Computed values

When Mo-substituted SnO$_{2}$ (P42/mnm, Sn-site dopant fraction x = 4.17%, N_Mo = 1.1×10²¹ cm⁻³) (periodic array of neutral dopants, at the undoped r2SCAN lattice, no spin-orbit coupling) is calculated with LAK on r²SCAN geometries (remark: not checked against measurements), the mean energy of the majority-spin Mo d level in the conduction band (above the valence band edge) is 3.02 eV, the bottom of the majority-spin Mo d level in the conduction band (above the valence band edge) is 3.00 eV, the top of the majority-spin Mo d level in the conduction band (above the valence band edge) is 3.03 eV, the filling of the majority-spin Mo d level in the conduction band is 0.0 % and the share on Mo of the majority-spin Mo d level in the conduction band is 77 %.
We ran TASK on r²SCAN geometries on β-Ga2O3 (C2/m) with Mo on 1.67% of the Ga sites (6.3×10²⁰ cm⁻³) (periodic array of neutral dopants, site beside 6 O, at the undoped r2SCAN lattice, no spin-orbit coupling) (remark: not checked against measurements) and found that its mean energy of the majority-spin Mo d level in the conduction band (above the valence band edge) is 6.68 eV, its bottom of the majority-spin Mo d level in the conduction band (above the valence band edge) is 6.37 eV, its top of the majority-spin Mo d level in the conduction band (above the valence band edge) is 6.99 eV, its filling of the majority-spin Mo d level in the conduction band is 0.0 % and its share on Mo of the majority-spin Mo d level in the conduction band is 42 %.